Relaxed structures from a DFT study of S on Ge's site next to interstitial O in Ge (Fd-3m); at the measured lattice

They can include metastable forms, forms that only their symmetry keeps from distorting, and reference structures, such as a clean host or a free molecule. Many lattices were held, and may come from another functional. Learned potentials proposed many of the starting structures, and made any amorphous part.

A supercell with the defect (215 Ge, 1 O and 1 S atoms, charge +1, net moment 1 μB), relaxed in HSE06:
217
Lattice="-16.9712 0.0001 0 -0.0001 16.9732 0 0 0 -16.9735" pbc="T T T"
Ge -16.264 0.706 -16.277
Ge -10.592 0.722 -16.255
Ge -4.946 0.708 -16.272
Ge -13.433 3.536 -16.262
Ge -7.771 3.535 -16.265
Ge -2.121 3.529 -16.268
Ge -16.267 6.355 -16.264
Ge -10.605 6.356 -16.266
Ge -4.95 6.358 -16.27
Ge -13.429 9.167 -16.272
Ge -7.772 9.189 -16.265
Ge -2.136 9.181 -16.255
Ge -4.957 12.019 -16.267
Ge -7.77 14.854 -16.263
Ge -2.121 14.861 -16.297
Ge -10.564 12.019 -16.241
Ge -13.247 14.921 -16.128
Ge -15.956 12.242 -16.006
Ge -12.016 2.129 -14.851
Ge -6.356 2.123 -14.854
Ge -0.704 2.116 -14.854
Ge -9.184 4.95 -14.852
Ge -3.527 4.953 -14.855
Ge -6.354 7.78 -14.853
Ge -0.697 7.782 -14.855
Ge -3.533 10.617 -14.855
Ge -9.181 16.27 -14.851
Ge -3.534 16.263 -14.86
Ge -14.849 4.944 -14.848
Ge -12.017 7.766 -14.848
Ge -14.724 10.571 -14.757
Ge -9.171 10.594 -14.834
Ge -11.927 13.409 -14.767
Ge -6.358 13.437 -14.848
Ge -0.686 13.545 -14.811
Ge -14.856 16.273 -14.844
Ge -2.093 12.023 -13.454
Ge -13.424 0.711 -13.435
Ge -7.771 0.712 -13.435
Ge -2.122 0.702 -13.443
Ge -16.264 3.528 -13.437
Ge -10.6 3.539 -13.432
Ge -4.945 3.539 -13.443
Ge -13.436 6.357 -13.433
Ge -7.77 6.365 -13.438
Ge -2.115 6.369 -13.437
Ge -16.264 9.194 -13.427
Ge -10.605 9.186 -13.434
Ge -4.942 9.196 -13.434
Ge -13.373 12.028 -13.354
Ge -7.769 12.024 -13.428
Ge -16.244 14.895 -13.369
Ge -10.556 14.869 -13.388
Ge -4.943 14.852 -13.441
Ge -14.844 2.126 -12.02
Ge -9.186 2.124 -12.02
Ge -3.533 2.123 -12.032
Ge -6.359 4.95 -12.029
Ge -12.016 4.951 -12.017
Ge -0.702 4.95 -12.029
Ge -14.842 7.778 -12.021
Ge -9.188 7.773 -12.023
Ge -3.528 7.78 -12.024
Ge -11.979 10.593 -11.975
Ge -6.357 10.606 -12.019
Ge -0.7 10.612 -12.02
Ge -14.836 13.442 -11.994
Ge -9.165 13.434 -11.997
Ge -3.522 13.443 -12.035
Ge -12.016 16.269 -12.015
Ge -6.356 16.267 -12.024
Ge -0.712 16.294 -11.995
Ge -16.257 0.717 -10.598
Ge -10.604 0.713 -10.601
Ge -4.947 0.712 -10.614
Ge -13.432 3.539 -10.601
Ge -7.774 3.54 -10.607
Ge -2.122 3.536 -10.617
Ge -16.263 6.364 -10.613
Ge -10.604 6.365 -10.601
Ge -4.951 6.363 -10.616
Ge -13.436 9.191 -10.598
Ge -7.783 9.192 -10.608
Ge -2.12 9.193 -10.609
Ge -16.263 12.023 -10.598
Ge -10.59 12.029 -10.587
Ge -4.942 12.022 -10.612
Ge -13.425 14.861 -10.592
Ge -7.769 14.859 -10.599
Ge -2.119 14.852 -10.601
Ge -12.02 2.124 -9.187
Ge -6.364 2.12 -9.2
Ge -0.708 2.124 -9.201
Ge -9.192 4.948 -9.192
Ge -3.539 4.947 -9.203
Ge -14.849 4.96 -9.193
Ge -12.02 7.777 -9.186
Ge -6.369 7.775 -9.202
Ge -0.703 7.778 -9.201
Ge -14.849 10.607 -9.186
Ge -9.191 10.606 -9.186
Ge -3.532 10.608 -9.199
Ge -12.018 13.437 -9.185
Ge -6.358 13.44 -9.198
Ge -0.708 13.439 -9.186
Ge -14.85 16.269 -9.185
Ge -9.191 16.269 -9.187
Ge -3.54 16.269 -9.2
Ge -13.436 0.708 -7.771
Ge -7.783 0.713 -7.778
Ge -2.126 0.708 -7.786
Ge -16.263 3.531 -7.793
Ge -10.611 3.54 -7.775
Ge -4.956 3.534 -7.784
Ge -13.436 6.37 -7.768
Ge -7.786 6.363 -7.779
Ge -2.126 6.362 -7.792
Ge -16.269 9.189 -7.777
Ge -10.611 9.193 -7.771
Ge -4.959 9.193 -7.791
Ge -13.438 12.023 -7.771
Ge -7.79 12.025 -7.783
Ge -2.129 12.021 -7.779
Ge -16.268 14.852 -7.773
Ge -10.609 14.854 -7.772
Ge -4.958 14.857 -7.787
Ge -14.851 2.128 -6.371
Ge -9.2 2.125 -6.365
Ge -3.541 2.121 -6.371
Ge -6.37 4.948 -6.369
Ge -0.718 4.928 -6.399
Ge -12.026 4.951 -6.359
Ge -9.199 7.776 -6.363
Ge -3.55 7.768 -6.387
Ge -12.027 10.611 -6.357
Ge -6.392 10.6 -6.392
Ge -0.715 10.603 -6.369
Ge -14.855 13.436 -6.36
Ge -9.201 13.443 -6.355
Ge -3.553 13.438 -6.384
Ge -12.023 16.266 -6.357
Ge -6.369 16.269 -6.37
Ge -0.715 16.269 -6.368
Ge -14.853 7.795 -6.35
Ge -16.273 0.716 -4.961
Ge -4.958 0.708 -4.953
Ge -7.787 3.537 -4.951
Ge -2.127 3.535 -4.957
Ge -16.263 6.314 -5.002
Ge -4.957 6.362 -4.955
Ge -7.788 9.192 -4.952
Ge -2.143 9.177 -4.979
Ge -16.286 12.029 -4.952
Ge -5.002 12.024 -5.004
Ge -2.149 14.859 -4.971
Ge -10.612 0.706 -4.947
Ge -13.438 3.529 -4.948
Ge -10.616 6.366 -4.948
Ge -13.447 9.231 -4.907
Ge -10.625 12.019 -4.93
Ge -13.454 14.859 -4.948
Ge -7.781 14.855 -4.949
Ge -0.739 7.688 -3.629
Ge -3.626 10.58 -3.624
Ge -0.767 13.423 -3.569
Ge -12.024 2.115 -3.535
Ge -6.371 2.123 -3.539
Ge -0.711 2.125 -3.543
Ge -14.852 4.944 -3.541
Ge -9.201 4.95 -3.536
Ge -3.546 4.943 -3.543
Ge -12.029 7.784 -3.53
Ge -6.376 7.77 -3.542
Ge -14.919 10.629 -3.481
Ge -9.194 10.612 -3.53
Ge -6.366 13.437 -3.545
Ge -12.038 13.469 -3.512
Ge -14.874 16.27 -3.543
Ge -9.188 16.273 -3.54
Ge -3.542 16.269 -3.541
Ge -16.306 9.056 -2.22
Ge -2.255 12.005 -2.238
Ge -16.358 14.875 -2.189
Ge -13.452 0.705 -2.123
Ge -7.779 0.708 -2.118
Ge -2.139 0.723 -2.134
Ge -16.269 3.532 -2.126
Ge -10.612 3.53 -2.121
Ge -4.961 3.537 -2.123
Ge -2.134 6.349 -2.128
Ge -13.439 6.358 -2.121
Ge -7.787 6.361 -2.121
Ge -10.602 9.187 -2.122
Ge -4.966 9.18 -2.131
Ge -13.379 11.976 -2.067
Ge -7.772 12.019 -2.123
Ge -10.59 14.857 -2.115
Ge -4.954 14.851 -2.127
Ge -0.922 10.41 -1.003
Ge -14.847 2.129 -0.707
Ge -9.186 2.128 -0.709
Ge -3.542 2.131 -0.711
Ge -12.021 4.946 -0.709
Ge -0.71 4.946 -0.713
Ge -6.369 4.954 -0.711
Ge -14.865 7.767 -0.716
Ge -9.189 7.777 -0.701
Ge -3.542 7.772 -0.715
Ge -6.364 10.602 -0.712
Ge -9.18 13.437 -0.706
Ge -3.545 13.425 -0.717
Ge -11.985 16.3 -0.726
Ge -6.36 16.269 -0.712
Ge -0.719 16.288 -0.73
Ge -11.976 10.585 -0.65
O -16.63 11.606 -0.531
S -14.519 13.468 -0.47
